First-principles data

1. ZrVNbN3 (space group P3m1): HSE12s (remark: doubtful: the run may have ended in a false, metastable or unconverged electronic or spin state) electronic density of states near the Fermi level (within about 0.2 eV) 0.341 states/eV per atom
2. hexagonal close-packed Ru: rev-vdW-DF2 electronic density of states near the Fermi level (within about 0.2 eV) 0.819 states/eV per atom, mean Fermi speed 6.439 10⁵ m/s
3. Pt3TeS2Se3 (space group Cm), -3% uniaxial strain along [010], other dimensions held: HSE06+D3(BJ) electronic density of states near the Fermi level (within about 0.2 eV) 0.109 states/eV per atom, elastic strain energy 13.11 meV atom⁻¹, σ_uniaxial (tensile > 0) -7.446 GPa
4. B19′ NiTi, -1% axial strain in the [100] direction: HSE06 electronic density of states near the Fermi level (within about 0.2 eV) 0.245 states/eV per atom, mean Fermi speed 4.116 10⁵ m/s, elastic strain energy 0.645 meV atom⁻¹, σ_uniaxial (tensile > 0) -1.893 GPa
5. tetragonal LiCo2P2 (space group No. 139), using the MgCo2P2 cell parameters: r2SCAN electronic density of states near the Fermi level (within about 0.2 eV) 0.576 states/eV per atom
6. tetragonal AgCu8 (space group No. 139): PBEsol (remark: doubtful: the k-mesh, or the interpolation on it, may be too coarse) electronic density of states near the Fermi level (within about 0.2 eV) 0.305 states/eV per atom
7. cubic LiPdP (space group No. 216): HSE06 electronic density of states near the Fermi level (within about 0.2 eV) 0.425 states/eV per atom, mean Fermi speed 8.851 10⁵ m/s
8. tetragonal Mn3FeAl4 (space group No. 123): LDA (VWN) electronic density of states near the Fermi level (within about 0.2 eV) 0.789 states/eV per atom, spin polarization near EF -54.33 %, highest spin moment of any atom 1.990 μB
9. orthorhombic TaNbAsP (space group No. 25), -1% (001) biaxial strain: PBEsol electronic density of states near the Fermi level (within about 0.2 eV) 0.107 states/eV per atom, elastic strain energy 3.984 meV atom⁻¹, average in-plane stress (tensile positive) -3.808 GPa
10. cubic MnRh (space group No. 221), +0.8% (110) biaxial strain: PBEsol electronic density of states near the Fermi level (within about 0.2 eV) 0.773 states/eV per atom, mean Fermi speed 4.054 10⁵ m/s, spin polarization near EF 77.43 %, highest spin moment of any atom 3.445 μB, elastic strain energy 2.098 meV atom⁻¹, average in-plane stress (tensile positive) 3.016 GPa; vs experiment: unstrained MnRh (tetragonal CuAu (L1_0) type, P4/mmm): ordered moment = 2.3 μB (for Mn, 77 K, neutron diffraction)
11. cubic ZrNbAl4 (space group No. 216), +0.5% (001) biaxial strain: MS0 electronic density of states near the Fermi level (within about 0.2 eV) 0.363 states/eV per atom, elastic strain energy 0.710 meV atom⁻¹, average in-plane stress (tensile positive) 1.452 GPa
12. tetragonal ScZrGe2As2 (space group No. 99): WC electronic density of states near the Fermi level (within about 0.2 eV) 0.510 states/eV per atom
13. orthorhombic ZrPt2 (space group No. 71), using the NbPt2 cell parameters: TM electronic density of states near the Fermi level (within about 0.2 eV) 0.497 states/eV per atom, mean Fermi speed 6.075 10⁵ m/s
14. monoclinic NbF2Cl2 (space group No. 13), at 4.5 GPa: r2SCAN electronic density of states near the Fermi level (within about 0.2 eV) 0.907 states/eV per atom
15. hexagonal La2AgZn3 (space group No. 187): PBEsol electronic density of states near the Fermi level (within about 0.2 eV) 0.812 states/eV per atom, directionally averaged bare plasma frequency 3.954 eV, ab-plane unscreened plasma frequency 3.926 eV, ⟨ρλ⟩ (orientational average) 14.03 10⁻¹⁶ Ω m², basal-plane ρλ 14.69 10⁻¹⁶ Ω m²
16. tetragonal Rh2Cu (space group No. 139), using the Au2Cu cell parameters: LDA electronic density of states near the Fermi level (within about 0.2 eV) 1.649 states/eV per atom, mean Fermi speed 2.614 10⁵ m/s